Computed values

Within PBEsol+DMFT, the (110) surface of CoPtNi2 (P4mm) (3.7 Å film) is found to have a largest lasting moment of a d shell in the paramagnet of 1.750 μB and a largest instantaneous moment of a d shell of 1.942 μB.
Within PBEsol+DMFT, trigonal HfMo2S6 (P-31m, No. 162) is found to have a largest lasting moment of a d shell in the paramagnet of 0.275 μB, a largest instantaneous moment of a d shell of 1.824 μB and a mass enhancement of the quasiparticles of 1.174.
Within PBEsol+DMFT, cubic MgCu3O4 (Pm-3m, No. 221) is found to have a largest lasting moment of a d shell in the paramagnet of 0.920 μB and a largest instantaneous moment of a d shell of 0.961 μB.
Within PBEsol+DMFT, Au substituting for Cu (site 1 of 2) in Co11Cu3 (P-6m2) (11.1% Au) is found to have a largest lasting moment of a d shell in the paramagnet of 1.072 μB and a largest instantaneous moment of a d shell of 1.665 μB.
Within PBEsol+DMFT, a tetragonal Nb2MoGa2(100) slab (P4/mbm, No. 127) (6.7 Å thick film) is found to have a largest lasting moment of a d shell in the paramagnet of 0.143 μB, a largest instantaneous moment of a d shell of 1.798 μB and a mass enhancement of the quasiparticles of 1.112.
Within PBEsol+DMFT, trigonal Ta2WMo5N8 (P3m1, No. 156) is found to have a largest lasting moment of a d shell in the paramagnet of 0.102 μB and a largest instantaneous moment of a d shell of 1.676 μB.
Within PBEsol+DMFT, a tetragonal Ti2TaMn3(110) slab (P4/mmm, No. 123) (6.3 Å thick film) is found to have a largest lasting moment of a d shell in the paramagnet of 2.089 μB, a largest instantaneous moment of a d shell of 2.754 μB and a mass enhancement of the quasiparticles of 2.323.
Within PBEsol+DMFT, a neutral lanthanum-site vacancy (V_La) in tetragonal La2MnPt4Si3 (P-4m2, No. 115) (simulation box of 30 atoms) (remark: not the ground state) is found to have a largest lasting moment of a d shell in the paramagnet of 3.738 μB and a largest instantaneous moment of a d shell of 3.869 μB.
Within PBEsol+DMFT, orthorhombic Ti6Mo2Al3Co (Cmmm, No. 65) is found to have a largest lasting moment of a d shell in the paramagnet of 0.508 μB, a largest instantaneous moment of a d shell of 1.694 μB and a mass enhancement of the quasiparticles of 1.373.
Within PBEsol+DMFT, a carbon substitutional on nitrogen (C_N) (site 1 of 3) in hexagonal Ta3V2N5 (P-6m2, No. 187) (1 in every 20 substituted) is found to have a largest lasting moment of a d shell in the paramagnet of 0.111 μB and a largest instantaneous moment of a d shell of 1.694 μB.
Within PBEsol+DMFT, TiCu3Al2 (P63/mmc) is found to have a largest lasting moment of a d shell in the paramagnet of 0.260 μB and a largest instantaneous moment of a d shell of 1.695 μB.
Within PBEsol+DMFT, a neutral Rb vacancy in RbFe2Te3 (Cmcm) (24-atom cell) is found to have a largest lasting moment of a d shell in the paramagnet of 1.601 μB and a largest instantaneous moment of a d shell of 2.260 μB.
tetragonal ZrCoGe (P4/nmm, No. 129) was studied in PBEsol+DMFT, where its largest lasting moment of a d shell in the paramagnet equals 0.252 μB, its largest instantaneous moment of a d shell equals 1.431 μB and its mass enhancement of the quasiparticles equals 1.284.
a cubic TiIrCoSi(110) slab (F-43m, No. 216) (10.4 Å thick film) was studied in PBEsol+DMFT (remark: not the ground state), where its largest lasting moment of a d shell in the paramagnet equals 1.048 μB and its largest instantaneous moment of a d shell equals 1.573 μB.
orthorhombic NbTi3O8 (Immm, No. 71) was studied in PBEsol+DMFT, where its largest lasting moment of a d shell in the paramagnet equals 0.061 μB and its largest instantaneous moment of a d shell equals 1.137 μB.
Within PBEsol+DMFT, P substituting for O (next to 1 Mg and 2 Mo) in wolframite-type MgMoO4 (P2/c) (6.25% P) is found to have a largest lasting moment of a d shell in the paramagnet of 0.873 μB and a largest instantaneous moment of a d shell of 1.661 μB.
FeNi5P (P4/mmm) was studied in PBEsol+DMFT, where its largest lasting moment of a d shell in the paramagnet equals 2.713 μB and its largest instantaneous moment of a d shell equals 2.877 μB.
Within PBEsol+DMFT, a phosphorus substitutional on oxygen (P_O) (3-fold site) in orthorhombic copper germanate (Pmma, No. 51) (1 in every 24 substituted) (remark: not the ground state) is found to have a largest lasting moment of a d shell in the paramagnet of 0.885 μB and a largest instantaneous moment of a d shell of 0.954 μB.
Within PBEsol+DMFT, a magnesium substitutional on nickel (Mg_Ni) in orthorhombic LaNiO3 (Imma, No. 74) (1 in every 8 substituted) is found to have a largest lasting moment of a d shell in the paramagnet of 1.532 μB and a largest instantaneous moment of a d shell of 1.706 μB.
Within PBEsol+DMFT, a cobalt substitutional on arsenic (Co_As) (3-fold site) in monoclinic arsenic selenide (C2/m, No. 12) (1 in every 12 substituted) is found to have a largest lasting moment of a d shell in the paramagnet of 0.212 μB and a largest instantaneous moment of a d shell of 1.314 μB.
Neutral interstitial ruthenium (Ru_i) in tetragonal Sr3Zr2RuO9 (P4/mmm, No. 123) (simulation box of 30 atoms) was studied in PBEsol+DMFT, where its largest lasting moment of a d shell in the paramagnet equals 0.951 μB and its largest instantaneous moment of a d shell equals 1.613 μB.
Within PBEsol+DMFT, triclinic AlNiTe2Br2 (P-1, No. 2) is found to have a largest lasting moment of a d shell in the paramagnet of 0.222 μB, a largest instantaneous moment of a d shell of 0.979 μB and a mass enhancement of the quasiparticles of 1.521.
Within PBEsol+DMFT, orthorhombic Nb2WTiO8 (Cmmm, No. 65) is found to have a largest lasting moment of a d shell in the paramagnet of 0.145 μB, a largest instantaneous moment of a d shell of 1.418 μB and a mass enhancement of the quasiparticles of 1.081.
Within PBEsol+DMFT, a palladium substitutional on copper (Pd_Cu) in tetragonal cupric oxide (P42/mmc, No. 131) (25% Pd substitution) is found to have a largest lasting moment of a d shell in the paramagnet of 0.863 μB and a largest instantaneous moment of a d shell of 0.950 μB.
Within PBEsol+DMFT, monoclinic nickel tungstate (P21/c, No. 14) is found to have a largest lasting moment of a d shell in the paramagnet of 1.829 μB and a largest instantaneous moment of a d shell of 1.881 μB.
Within PBEsol+DMFT, a cubic MnRhTe(110) slab (F-43m, No. 216) (4.3 Å thick film) is found to have a largest lasting moment of a d shell in the paramagnet of 3.990 μB and a largest instantaneous moment of a d shell of 4.079 μB.
a tetragonal Sc2FeAg(110) slab (P4/mmm, No. 123) (4.4 Å thick film) was studied in PBEsol+DMFT, where its largest lasting moment of a d shell in the paramagnet equals 0.448 μB, its largest instantaneous moment of a d shell equals 1.787 μB and its mass enhancement of the quasiparticles equals 1.211.
Within PBEsol+DMFT, tetragonal Cu2PdGeSe4 (I-42m, No. 121) is found to have a largest lasting moment of a d shell in the paramagnet of 0.180 μB and a largest instantaneous moment of a d shell of 0.852 μB.
Zn substituting for Cu in Ti5CuSb2 (C2/c) (1 in 4) was studied in PBEsol+DMFT, where its largest lasting moment of a d shell in the paramagnet equals 0.291 μB and its largest instantaneous moment of a d shell equals 1.708 μB.
Within PBEsol+DMFT, a tetragonal Ir5CoAl4(110) slab (P4/mmm, No. 123) (4.2 Å thick film) is found to have a largest lasting moment of a d shell in the paramagnet of 1.441 μB, a largest instantaneous moment of a d shell of 1.843 μB and a mass enhancement of the quasiparticles of 2.891.
A neutral aluminum-site vacancy (V_Al) in tetragonal TiCo2Al2 (I4/mmm, No. 139) (simulation box of 25 atoms) was studied in PBEsol+DMFT, where its largest lasting moment of a d shell in the paramagnet equals 0.701 μB and its largest instantaneous moment of a d shell equals 1.687 μB.
Within PBEsol+DMFT, tetragonal Hf8Ru2CoRh (I4/mmm, No. 139) is found to have a largest lasting moment of a d shell in the paramagnet of 0.646 μB, a largest instantaneous moment of a d shell of 1.528 μB and a mass enhancement of the quasiparticles of 1.257.